DFT results

We ran HSE06 on r²SCAN geometries on Na on Zn's site at the threading screw (c-type) dislocation in ZnO (#186) ([0001] Burgers vector, [0001] line, energetically preferred core among those found, defect–defect distance along the line 10.4 Å) (remark: not checked against measurements) and found that its ground-state charge of the core-segregated defect with E$_{F}$ at the middle of the band gap is -1 e, its most stable charge state in the bulk with the Fermi level at mid-gap is -1 e and its charge transition level ε(+1/-1) at the dislocation core, relative to the bulk VBM is 1.13 eV. When C on Al's site next to Ge on Al's site in alpha-Al2O3 (R-3c) (charge +1, spin 1/2, about C3 symmetry, nucleus: Ge with 6 O at 1.85 to 1.93 Å, part of the defect, 3.6 Å from the atom with the most spin) is calculated with DD-PBE0 on HSE06 geometries (remark: the isotropic part lacks core polarization), the isotropic component of the germanium-73 hyperfine tensor is -0.39 MHz and the b(⁷³Ge) (hyperfine tensor with A∥ = a + 2b) is -0.04 MHz. When a vacancy–Na defect pair (V$_{\mathrm{Zn}}$–Na$_{\mathrm{Zn}}$) in zinc-blende ZnS (ground-state structure at each charge state q) is calculated with DD-r²SCAN (remark: the pair may not be bound; not checked against measurements), the relaxation volume in charge state -3 with the Fermi level at the valence band maximum is 5.3 Å³, the relaxation volume (charge state -3, electron reservoir at the CBM) is -24.4 Å³, the lowest (most negative or least positive) strain derivative of the formation energy among defect orientations, (001) biaxial tension, charge state -3, Fermi level at the valence band maximum is -28 meV/%, the upper bound over defect orientations of the formation energy change per unit tensile biaxial strain in the (001) plane, charge -3, Fermi level at VBM is -8 meV/%, the minimum ∂E$_{form}$/∂ε over orientations, uniaxial tension along [110] with lateral relaxation, charge state -3, Fermi level at E$_{v}$ is -19 meV/% and the max. dE_f/dε over orientations (uniaxial stress ∥ [110], tensile ε > 0, q = -3, E$_{F}$ = E$_{VBM}$) is 0 meV/%. When an O atom (bonded to 1 In and 4 Zn; 2.88 Å from the defect) at interstitial H (charge +1; as a hydroxyl; nearest metals In at 2.5 Å, In at 2.6 Å, Ga at 2.6 Å, Zn at 2.7 Å and In at 2.7 Å) in amorphous indium gallium zinc oxide with an atomic ratio of In:Ga:Zn = 2:1:3 is calculated with r²SCAN (remark: not checked against measurements; a learned potential made the glass; without the cell's charged background, about 0.2 eV higher per unit of positive charge; with the core hole its sign may differ), the O 1s binding energy shift in the initial-state approximation, relative to the O mean in the pristine film is 0.91 eV and the initial-state oxygen 1s core-electron binding energy minus that of the same atom without the defect is 0.14 eV. When Ruddlesden-Popper Sr5Ti4O13 with 1 Ca for Sr in 2 formula units (stress-free, space group P1) is calculated with GGA-PBEsol (remark: not checked against measurements), the softest optical mode frequency at Γ (44 atoms per cell, LO-TO splitting not included) is 34 cm⁻¹ and the Gamma-point frequency of the top optical branch (44-atom cell, nonanalytic term omitted) is 816 cm⁻¹. When adsorbed I on PF$_{3}$-precovered (4.4 nm⁻²) Si-terminated IrSi(011) (cell axes ordered b < a < c) (in-plane cell area 1.57 nm²) is calculated with optB88-vdW//rev-vdW-DF2 (remark: the same calculation in rev-vdW-DF2 missed its lab check on clean surfaces), the E$_{ads}$ (negative if bound) is -2.16 eV and the adsorption energy penalty vs. the clean surface (positive = weaker binding) is 0.40 eV. When As on O's site in monoclinic ZrO2 (P21/c) (on the O site with 3 Zr neighbours at a mean 2.09 Å, net spin 1 μB at charge 0 and 0 μB at charge -1) is calculated with DD-r²SCAN (remark: it has rearranged away from the named sites; one charge is never the lowest (negative U); such barriers missed their lab check, and real ones can be far lower), the classical e⁻ capture barrier (CCD curve crossing, q$_{initial}$ = 0) is 0.50 eV and the Marcus electron-capture barrier, q = 0 is 0.49 eV. When diffusion of the pair of substitutional S and a vacancy on Ni sites along the coincidence interface of NiAl(110) with Si-terminated 3C-SiC(111) (10:14 lattice match, 10.9° rotation, strains of 1.4% and -0.6% in SiC) is calculated with RPBE (remark: the same calculation in r2SCAN missed its lab check; an idealized interface), the energy barrier to migration along [001] is 3.10 eV, the energy barrier to migration along [1$\bar{1}$0] is 3.10 eV, the lowest-direction migration energy relative to bulk is 0.63 eV and the migration barrier in the easiest direction minus the bulk's, plus the segregation energy is -1.70 eV. When a Hf–Ge defect pair (Hf$_{\mathrm{Al}}$–Ge$_{\mathrm{Al}}$) in w-AlN (charge -1, spin 1/2, about Cs symmetry, nucleus: Al with 4 N at 1.86 to 1.90 Å, 3.33 Å from the atom with the most spin, mean of 2 alike) is calculated with HSE (remark: the isotropic part lacks core polarization), the principal ²⁷Al hyperfine coupling of smallest magnitude is 23.7 MHz, the ²⁷Al principal hyperfine constant A$_{ii}$ (middle in magnitude) is 24.0 MHz and the aluminum-27 A-tensor principal value with the largest magnitude is 28.3 MHz. We ran PBE0-D3(BJ)/SMD//B3LYP-D4 with no outer waters on the aqueous conversion of [Y(C2H5O7P2)(H2O)6] (square antiprismatic, singlet, ligand bound by 2 phosphoryl O, protonated at alcohol O and phosphoryl O) to [Y(C2H5O7P2)(H2O)4] (capped trigonal prismatic, singlet, ligand bound by 3 phosphoryl O, protonated at alcohol O and phosphoryl O) (balanced by liquid water; ligand, in any protonation state: 1-hydroxyethane-1,1-diphosphonate) (remark: not checked against measurements) and found that its standard Gibbs free energy change at 25 °C is 4.5 kJ mol⁻¹. We ran HISS on a vacancy–Be defect pair (V$_{\mathrm{As}}$–Be$_{\mathrm{Ga}}$) in zinc-blende GaAs (total magnetization 1 μB (charge +1) and 0 μB (charge 0), defect in a metastable atomic configuration at charges +1 and 0) (remark: one charge is never the lowest (negative U); this method missed its lab check) and found that its (+/0) donor level above the valence band is 0.40 eV and its (+/0) donor level below the conduction band is 1.31 eV. We ran r²SCAN+rVV10//rev-vdW-DF2 on N$_{2}$H$_{4}$* → NH$_{2}$NH* + H* on Ru(0001) with 1.9 chd per nm² (1.59 nm² cell, chd: 1,3-cyclohexadiene) (remark: not checked against measurements) and found that its ΔE$_{rxn}$ (species adsorbed separately) is -1.05 eV.